PBEsol on r2SCAN+rVV10 geometries predicts that Fe in place of Al at the 180° domain wall on (11-20) in wurtzite AlN (the armchair inversion boundary, charge 0, one defect per 107 Å² of wall) (remark: not checked against measurements) has a binding energy to the wall (positive if they attract) of 0.013 eV and a size of its energy difference between the two domains of 0.000 eV.
LDA on r2SCAN+rVV10 geometries gives N-doped 180° (100) domain wall (N on the O site) in the polar orthorhombic Pca2_1 phase of ZrO2 (with the tetragonal pattern reversed and the polar layers in register, charge -1, defect at (0.25, 0.25, 0.25) of the non-polar parent's cell, 4-fold O site, one defect per 51 Å² of wall) (remark: not checked against measurements; uncorrected for its images' field, which can attract the wall) a binding energy to the wall (positive if they attract) of -0.005 eV and a size of its energy difference between the two domains of 0.002 eV.